Calculated properties

1. Sr2La2Mg2TaSbO12 (P21): a fit to the RPA's screening (on r2SCAN's bands) inverse screening length 1.42 Å⁻¹